First-principles data

Calculations on the etch step (*O)3Si(OH) + HF(g) → (*O)2SiF(OH) + *OH (HF breaking the Si-O back bond, with a neighbouring group of the surface as the proton's relay) on hydroxylated (101) surface of α-cristobalite SiO2 with 4.9 single silanol groups nm⁻² (simulation cell with a 1.63 nm² cross-section parallel to the surface) with r2SCAN+rVV10 yield a lower bound on the imaginary frequency of the transition state of 562 cm^-1.

Calculations on the reaction TaCp(CO)2* → Ta(CO)2* + (Cp)* on Al-terminated Al3Ta(110) with RPBE//rev-vdW-DF2 (remark: this method puts whole depositions too far uphill) yield a ΔE_rxn (species adsorbed separately) of 0.92 eV.